Simulation summary

compound; symmetry; method; spin moment of La [μB]
dhcp La; P63/mmc; PBE+D3; 0.00
lanthanum germanide La₅Ge₃; P6₃/mcm; PBE0; 0.11